DFT results

With PET-OMat-S (machine-learned potential), we obtain for V3Cr [Immm] a mean atomic volume of 12.9 Å^3/atom.
With r2SCAN meta-GGA, we obtain for CdZnSnPbAs4 [I-4] a mean atomic volume of 27.6 Å^3/atom.
With r2SCAN+D3(BJ), we obtain for orthorhombic ZrNiBi [Pmma] a mean atomic volume of 21.9 Å^3/atom.
Calculations on trigonal SrCoSeO6 [P312] with DFT (PBEsol) yield a mean atomic volume of 12.2 Å^3/atom.
With EAM (force field), we obtain for tetragonal Au5Ni4 [I4/mmm] a mean atomic volume of 14.5 Å^3/atom.
Calculations on triclinic YPSe4 [P-1] with PET-MAD-S 1.6+D3(BJ) (machine-learned potential) yield a mean atomic volume of 27.0 Å^3/atom.
With PET-OMat-S (machine-learned potential), we obtain for hexagonal Pd3Ni3GeSi2 [P-62m] a mean atomic volume of 13.1 Å^3/atom.
Calculations on orthorhombic La2Pt2SiGe3 [Amm2] with DFT (PBEsol) yield a mean atomic volume of 20.3 Å^3/atom.